Calculated properties

* Mo3NaS6 (space group P6_322, hexagonal): DFT-r2SCAN volume per atom 20 Å³ per atom
* Mo5Ta4 (space group P-3m1, trigonal): DFT-r2SCAN volume per atom 17 Å³ per atom
* wolframite-type ScNbO4 (space group P2/c): r2SCANh volume per atom 12 Å³ per atom
* AcLaNa2O4 (space group P2_1/m, monoclinic): DFT-r2SCAN volume per atom 17 Å³ per atom